We ran binary-encounter-Bethe (BEB) theory on Hartree-Fock orbitals with an ωB97M-V threshold on gaseous WOCl4(OH2) (name: aquatetrachlorooxotungsten) (remark: not checked against measurements; Hartree-Fock's electronic state may differ from DFT's) and found that its total electron impact ionisation cross-section at 12 eV is 0.126 Å², its total electron impact ionisation cross-section at 15 eV is 1.57 Å², its total electron impact ionisation cross-section at 20 eV is 5.69 Å², its total electron impact ionisation cross-section at 30 eV is 11.8 Å², its total electron impact ionisation cross-section at 50 eV is 17.2 Å² and its total electron impact ionisation cross-section at 70 eV is 18.5 Å².